DFT results

According to G0W0@r²SCAN, before the exciton, HfV2O7 [Pa-3] has a theoretical fundamental gap from G0W0 without electron–hole interaction of 4.80 eV.

According to G0W0@r²SCAN, before the exciton, Cs$_2$HfO$_3$ [Cmcm, no. 63] has a theoretical fundamental gap from G0W0 without electron–hole interaction of 6.21 eV.

According to G0W0@r²SCAN, before the exciton, Ti$_2$SnO$_6$ [P-31m, no. 162] has a theoretical fundamental gap from G0W0 without electron–hole interaction of 3.62 eV.

According to G0W0@r²SCAN, before the exciton, MgCdO2 [R-3m] has a theoretical fundamental gap from G0W0 without electron–hole interaction of 3.41 eV.

At the G0W0@r²SCAN, before the exciton level, KS$_2$O$_3$ [Cc, no. 9] shows a theoretical fundamental gap from G0W0 without electron–hole interaction of 6.55 eV.

At the G0W0@r²SCAN, before the exciton level, BaLa$_2$MgO$_5$ [I4/mcm, no. 140] shows a theoretical fundamental gap from G0W0 without electron–hole interaction of 5.82 eV.

At the G0W0@r²SCAN, before the exciton level, MgSnO$_3$ [R3c, no. 161] shows a theoretical fundamental gap from G0W0 without electron–hole interaction of 4.87 eV.

At the G0W0@r²SCAN, before the exciton level, cubic spinel ZnIn$_2$O$_4$ shows a theoretical fundamental gap from G0W0 without electron–hole interaction of 3.27 eV.